crystal; space group; case; theory; result
AgVO3; Pm; -; r2SCAN+U; net magnetization 0.00 μB per atom
BaMg2BiSb; P3m1; temperature: 300, bands: hse06, carriers: electrons, doping: 19; perturbation theory (r2SCAN); ε∞ (AMSET input) 9.6
LaPSe4; I4_1/acd; -; HSE06; atomic volume 28.9 Å3/atom
Mg13Se7S6; R-3; temperature: 300, mass of: S, mass: 79.0; Boltzmann equation in PET-MAD, on a structure that the potential relaxed and DFT didn't, with S's mass set to 79; "four-phonon scattering fraction for heat-carrying phonons at 300 K (BTE, MLIP, one element's mass changed) 9.5 %; mean free path above which phonons carry half of the heat at 300 K (Boltzmann transport equation, machine-learned potential, altered mass for one element) 18.2 nm; κ_lat(300 K) along the a axis from the BTE with MLIP force constants and mass substitution on one element 3.51 W/m-K; lattice thermal conductivity along the b axis at 300 K from the Boltzmann transport equation using a machine-learning potential with the atomic mass of one element changed 3.51 W/m-K; c-axis κL at 300 K (MLIP, phonon BTE, one element's mass modified) 4.19 W/m-K"
Al4Zr3O12; P4/nbm; -; r²SCAN; "ρ 4.29 g/cm3; energy above the lowest-energy combination of other phases 93 meV per atom; cohesion energy 6.87 eV atom⁻¹"
Li2MgZnTi12N16; P4/mmm; -; r²SCAN; ΔHf -1.65 eV atom⁻¹
NaCa2Mg2V3O12; I4_1/acd; -; HSE06; ΔHf -2.78 eV atom⁻¹
In2Se3; Cm; carriers: both; HSE06; "effective mass m* of electrons along the axis of smallest mass from the HSE06 hybrid functional 0.20 m_e; largest principal electron effective mass (HSE06) 13.18 m_e; assured electron density-of-states effective mass (HSE06) 0.49 m_e; Nv*K* (electrons, HSE06) 1.3; assured n-type complexity factor calculated with the HSE06 hybrid functional 1.3; smallest HSE06 direct gap between the first and second conduction bands near the band edge 0.13 eV"